Calculated properties

α-cristobalite SiO2(101) surface with 4.9 single silanol groups/nm², reaction Al-O-H* + AlMe3 → Al-O-AlMe2* + CH4 (next cycle's ligand exchange; following O-H* + AlMe3 → O-AlMe2* + CH4 and then O-AlMe2* + H2O → O-AlMe(OH)* + CH4 and then O-AlMe(OH)* + H2O → O-Al(OH)2* + CH4; the grafted Al is bonded to one O and one OH of the surface), 1.63 nm² cell / HSE06-D3(BJ)//r²SCAN+rVV10 (remark: the reference surface relaxed to a lower form; the starting fragment isn't quite the equation's) / slab LUMO energy relative to vacuum after the reaction step (any gaseous product removed): -1.15 eV